Calculated properties

| Compound | Space group | Functional | Remark | Magnetic moment [μB per atom] |
|---|---|---|---|---|
| tau-boride B₆Ni₂₁Sn₂ | - | r²SCAN | - | 0.05 |
| CsHf₄NO₇ | C2/c | r²SCAN | - | 0.00 |
| Ba₂₅Cs₂O₂₈Ti₂ | P4mm | r2SCAN+rVV10 | - | 0.00 |
| Mg₁₁Se₁₂Zn | P3m1 | r2SCAN+rVV10 | - | 0.00 |
| CsCuMo₂O₁₀W | P2₁/m | r2SCAN+U | - | 0.00 |
| La2GaAlO6 | R-3 | r²SCAN | - | 0.00 |
| BiCs₃S₄ | Pnma | r²SCAN | - | 0.00 |
| warwickite-type BMgO₄Sc | - | r2SCAN+rVV10 | - | 0.00 |
| Cs3GdLu2O6 | P63/mcm | r²SCAN | the magnetic order is undecided | 0.58 |
| Cu₂RbTaTe₄ | Ama2 | r2SCAN+rVV10 | - | 0.00 |
| Hf3Pd6In | P4/mmm | r²SCAN | - | 0.00 |
| Co₄GaGe₃Nb₄ | P-43m | r²SCAN | - | 0.00 |